| crystal | case | theory | remark | ground-state Bader charge of C [e] | Bader charge on core-ionised C, counting the hole's positive charge [e] | adsorbate Bader electron gain in the core-hole state (overstates charge transfer) |
|---|---|---|---|---|---|---|
| amorphous SiO2 with 4.1 OH per nm² | C atom (in a molecule with no bond to the surface; bonded to 3 H and Hf; C-Hf 2.27 Å) of intact adsorbed HfCp2Me2, coverage 0.69 per nm² | r²SCAN on r²SCAN+rVV10 geometries | one small patch, and a learned potential made the glass; the surface is metastable, as it has a lower form | -0.49 | -1.25 | 0.06 |